{"formula": "orthorhombic ReLu2C2", "sg": "Pnma, orthorhombic", "case": "r²SCAN meta-GGA geometry, axes labelled c, a, b from longest to shortest", "xc": "PBEsol", "a-axis ρ₀λ figure of merit in the constant-mean-free-path approximation [×10⁻¹⁶ Ω m²]": 22.8, "b-axis ρ₀λ figure of merit in the constant-mean-free-path approximation [×10⁻¹⁶ Ω m²]": 22.7, "resistivity–mean free path product for transport along c, constant-λ approximation [×10⁻¹⁶ Ω m²]": 30.9, "ρλ product (constant mean free path, from the direction-averaged conductivity) [×10⁻¹⁶ Ω m²]": 24.9}
{"formula": "gas-phase ion-pair formation e⁻ + HfCp2(OH)2 → HfCp(OH)2⁺ + Cp⁻ + e⁻", "xc": "PBE0-D3(BJ)//ωB97X-D3(BJ)", "remark": "not checked against measurements", "0 K thermochemical limit for the reaction [eV]": 7.71}
{"formula": "a-Si:H (10% H, H12Si108 cell)", "case": "reaction Si-Si + HF → Si-F + H-Si of one molecule with one Si-Si bond, one scissile bond of 2.45 Å, chosen for a low-energy TS, Si under attack linked to 4 Si, leaving-group Si linked to 4 Si at 102°, 114° and 118° to the scissile bond", "xc": "rev-vdW-DF2 on r2SCAN+rVV10 geometries", "remark": "not checked against measurements; a learned potential made the glass; some cells of the glass have a lower form", "ΔE(free molecule + empty glass → pre-reaction complex) [eV]": -0.20}
{"formula": "planar-constrained hexagonal h-Al0.67Sc0.33N with 8.33% of the cations replaced by Ga", "case": "wz (0001) in-plane lattice, ε∥ = 0%, 1 SQS, Al28Sc16Ga4N48", "xc": "r2SCAN", "remark": "not checked against measurements", "a lattice parameter [Å]": 3.268, "c-axis lattice parameter [Å]": 4.545}
{"formula": "non-crystalline InGaZnO4 with 6.9 surface OH per nm²", "case": "reaction O-Ti(NMe2)3* + H2O → O-Ti(NMe2)2(OH)* + HNMe2 (co-reactant's ligand exchange; following O-H* + Ti(NMe2)4 → O-Ti(NMe2)3* + HNMe2; the grafted Ti is bonded to two O of the surface), lateral cell area of 1.16 nm²", "xc": "RPBE//r2SCAN+rVV10", "remark": "not checked against measurements; one patch of a glass that a learned potential made", "adsorption energy before reaction (negative if bound) [eV]": -0.36, "energy of the separated products relative to the separated reactants [eV]": -0.55, "reaction energy for the lowest-energy site found, between separated reactants and separated products [eV]": -0.84, "ΔE_rxn from the separated reactants to the adsorbed products, prior to desorption [eV]": 0.17, "ΔE_des of the gaseous product [eV]": -0.71}
{"formula": "gas-phase dissociation RuH2F⁺ (rearranged) → RuH2⁺ (rearranged) + F", "xc": "ωB97M-V//ωB97X-D3(BJ)", "remark": "not checked against measurements", "energy change on dissociation at 0 K [eV]": 3.17}
{"formula": "an adlayer of CH2CHCH2 on Co(0001)", "case": "0.85 nm² cell", "xc": "optB88-vdW//rev-vdW-DF2", "remark": "not checked against measurements", "ΔEf per adsorbate at 1.2 nm^-2 vs. CH4(g) and H2(g), mean [eV]": 2.03, "ΔEf per adsorbate at 2.4 nm^-2 vs. CH4(g) and H2(g), mean [eV]": 2.12, "ΔEf per adsorbate at 3.5 nm^-2 vs. CH4(g) and H2(g), mean [eV]": 2.17, "ΔEf per adsorbate at 4.7 nm^-2 vs. CH4(g) and H2(g), mean [eV]": 2.57, "ΔEf per adsorbate at 5.9 nm^-2 vs. CH4(g) and H2(g), mean [eV]": 2.91}
{"formula": "InGaZnO4:Sn (R3m) at a doping concentration of 7.7×10²⁰ cm⁻³ (6.25% of Ga replaced)", "case": "Ga/Zn layer-ordered crystal, periodic neutral dopants, pristine r2SCAN cell, no SOC", "xc": "TASK on r2SCAN geometries", "remark": "the same calculation in HSE06 missed its lab check", "optical bandgap increase with EF raised rigidly in the undoped host bands to give the same electron count [eV]": 0.922, "Drude effective mass of the dopant-free host with as many conduction electrons, modelled with rigid bands [m_e]": 0.402, "bare plasma frequency ωp of the pristine host under rigid-band n-type doping to the same carrier density [eV]": 1.62}
{"formula": "phosphorus-doped 2H-MoS2 (P63/mmc) at a doping concentration of 2.3×10²¹ cm⁻³ (6.25% of S sites)", "case": "bulk layered compound, periodic impurities in the neutral charge state, lattice vectors from r2SCAN+rVV10 before doping, SOC off", "xc": "LAK on r2SCAN+rVV10 geometries", "remark": "the same calculation in HSE06 missed its lab check", "calculated Eg(doped) − Eg(undoped), taken between host-like band edges [eV]": -0.260}
{"formula": "perovskite SrTiO3 with 1 Zr for Ti in 4 formula units", "case": "(001) film at -2% biaxial strain, space group P4, pseudocubic axes a ≤ b", "xc": "r2SCAN+rVV10", "remark": "this method missed its lab check; for one orientation of the dopants; the cell is polar, so this may be a frozen ferroelectric's response; r2SCAN+rVV10 missed a lab check of how strain shifts anatase's soft mode; omits the quantum motion that keeps real SrTiO3 non-polar", "a-axis soft-mode frequency [cm⁻¹]": 113, "frequency of the soft mode polarized along b [cm⁻¹]": 113, "soft phonon frequency for polarization along c [cm⁻¹]": 169, "soft-mode dielectric strength normalised to the sum over all polar phonons (E ∥ a)": 0.14, "Δε_soft/ε_ion along b": 0.14, "relative weight of the soft mode in the phonon part of the permittivity (E ∥ c)": 0.41}
{"formula": "Ni vacancy on Ni/Si-terminated fluorite NiSi2(110)", "case": "surface reconstruction not considered", "xc": "r2SCAN", "remark": "not checked against measurements; its lowest form is Si vacancy plus Si on Ni's site; which defect holds an off-stoichiometry is unsure; this ideal face wouldn't be stable in equilibrium", "effective formation energy at 300 °C relative to the stoichiometric bulk crystal [eV]": -0.19}
{"formula": "subsurface interstitial P under the Ni-terminated δ-Ni2Si(100) surface", "case": "axes b < a < c, 1.9 P atoms/nm², most stable site up to 2.15 Å deep", "xc": "RPBE on rescaled rev-vdW-DF2 geometries", "remark": "the same calculation in rev-vdW-DF2 missed its lab check on pure metals; a host atom moved far off its site", "energy difference ΔE with respect to P at the surface adsorption site [eV]": 1.06}
{"formula": "gas-phase reaction Al(CH3CH(CH2)CH3)2(hfac) → Al(CH3CH(CH2)CH3)(CH3CHCH2)(hfac) + CH3", "case": "hfac: hexafluoroacetylacetonate", "xc": "rev-vdW-DF2//PBE0-D3(BJ)", "remark": "not checked against measurements", "heat of reaction, ΔH, at 298 K [kJ/mol]": 258.4}
{"formula": "gaseous RuO2Br2⁻", "case": "doublet, anion of: dibromodioxoruthenium", "xc": "ωB97X-D3(BJ)", "Hirshfeld charge of the ruthenium atom [e]": 0.51, "Hirshfeld charge q(O) per atom [e]": -0.42, "Hirshfeld charge q(Br) per atom [e]": -0.34, "Hirshfeld spin density on Ru": 0.46, "minimum Hirshfeld spin population on any O atom": 0.28, "highest oxygen atomic spin population (Hirshfeld)": 0.31}
{"formula": "gas-phase dissociative ionization e⁻ + RuCp(allyl) → RuCp⁺ + allyl + 2 e⁻", "xc": "PBE0-D3(BJ)//ωB97X-D3(BJ)", "remark": "not checked against measurements", "0 K thermochemical limit for the reaction [eV]": 9.53}
{"formula": "non-crystalline SiO2 with 4.1 surface OH groups per square nanometer", "case": "reaction [C2H3O2]* + Hf(MeCp)2Me2 → Me* + [C2H3O2]Hf(MeCp)2Me (Hf(MeCp)2Me2 = dimethylbis(methylcyclopentadienyl)hafnium) at a full inhibitor layer of acetic acid (bound by AcOH + OH* → C2H3O2* + H2O; 3.4 per nm²), less one molecule per cell,, slab cell with a surface area of 1.45 nm²", "xc": "HSE06-D3(BJ)//r2SCAN+rVV10", "remark": "not checked against measurements; from a constrained structure, not a true saddle; one patch of a glass that a learned potential made; the slab has a lower form", "ETS relative to the separated reactants [eV]": 0.52, "activation barrier relative to the adsorbed state [eV]": 1.37}
{"formula": "gas-phase reaction Pd(PF3)2 → Pd(PF3) + PF3", "xc": "a collision-limit estimate on ωB97M(2)//PBE0-D3(BJ)", "remark": "not checked against measurements", "maximum possible log10 k∞ at 200 °C, k∞ in s⁻¹": 3.4, "maximum possible log10 k∞ at 300 °C, k∞ in s⁻¹": 5.9, "maximum possible log10 k∞ at 400 °C, k∞ in s⁻¹": 7.6}
{"formula": "formation of SiI2N(C(CH3)(NCH3))(CH3)* and I* from SiI3N(C(CH3)(NCH3))(CH3)* on the Si-terminated (011) facet of RhSi in the MnP structure (indexed with b < a < c)", "xc": "harmonic transition-state theory on optB88-vdW//rev-vdW-DF2", "remark": "the same calculation in rev-vdW-DF2 missed its lab check on barriers; a lower, chelated state may have been missed", "log10(k1/s⁻¹), forward step, T = 200 °C": 12.4, "log10(k1/s⁻¹), forward step, T = 300 °C": 12.4, "log10(k1/s⁻¹), forward step, T = 400 °C": 12.4}
{"formula": "gaseous ZrCl2(NH2)2", "xc": "PBE0-D3(BJ)", "interatomic distance between the central zirconium atom and the chlorine atom of the ligand [Å]": 2.363, "interatomic distance between the central zirconium atom and the nitrogen atom of the ligand [Å]": 2.008, "IAO charge on the central Zr [e]": 1.40, "central-atom Zr charge from Bader charge analysis [e]": 2.43}
{"formula": "WF6 at bare θ-TaN(0001) with Ta termination", "case": "non-dissociative adsorption, θ = 1.12 nm⁻²", "xc": "r2SCAN+rVV10", "remark": "the surface is metastable, as it has a lower form; at best metastable, as a reacted form is lower in r2SCAN+rVV10", "min. d(F–Ta), adsorbate F to surface Ta [Å]": 2.05, "largest change in W–F bond distance upon adsorption [Å]": 0.221}
{"formula": "adsorbed Ti(NH2)(HI)I2 on N/Ti-terminated TiN(100)", "xc": "rev-vdW-DF2", "remark": "a bond is so stretched that an adsorbate may be little more than its pieces; some starts fell apart, so it may be short-lived", "length of the Ti–N bond in the adsorbed state [Å]": 2.03, "length of the N–H bond in the adsorbed state [Å]": 1.02}
{"formula": "regular Si-O bond near the interface of SiO2 on Si(001)", "case": "0.7 Å into the amorphous SiO2 from interface 1, total charge 0, reaction: among the atoms of Si-O + H2O, a step that breaks O-H and forms Si-O and O-H", "xc": "r2SCAN + transition-state theory with a kT/h prefactor", "remark": "one path at one site in one model; a more direct path may be much lower; not checked against measurements", "log10 kr (s⁻¹, ZPE-corrected, T = 125 °C)": 9.9, "log10 kr (s⁻¹, ZPE-corrected, T = 400 °C)": 11.4}
{"formula": "surface reaction SiICH3_ads → CH3_ads + SiI_ads on TaSi2(10-12), Si termination", "xc": "RPBE//rev-vdW-DF2", "remark": "the surface itself rearranges", "activation energy from the adsorbed reactant [eV]": 1.01}
{"formula": "tetragonal (P42/nmc) ZrO2 with Ga on 6.25% of the cation sites and compensating vacancies on 1.56% of the O sites", "case": "stress-free, one quasi-random Zr30Ga2O63 cell", "xc": "HSE06", "remark": "not checked against measurements", "average high-frequency dielectric constant ε∞": 4.66}